First-principles data

* Hf0.5Zr0.5O2:La,Cl (Pbcn, La cation fraction 6.25%, Cl anion fraction 3.12%), stress-free, one quasi-random Hf15Zr15La2O62Cl2 cell: r2SCAN+rVV10 mean Bader charge of La 2.17 e, mean Bader charge of Hf 2.73 e, mean Bader charge of Zr 2.68 e, mean Bader charge of Cl -0.72 e, mean Bader charge of O -1.35 e
* clean germanium (001) surface with a 2×1 reconstruction, reaction AsH2C(CH3)3(g) → AsHC(CH3)3* + H* (dissociative adsorption; AsHC(CH3)3 goes to the Ge atom and H to the Sn atom) at the two atoms of one dimer (bare Ge and bare Sn), 2.56 nm² cell: r2SCAN+rVV10 As-Ge distance at the transition state (a bond that the reaction forms) 2.45 Å, H-Sn distance at the transition state (a bond that the reaction forms) 2.08 Å, As-H distance at the transition state (a bond that the reaction breaks) 1.76 Å, lower bound on the transition state's imaginary frequency 592 cm-1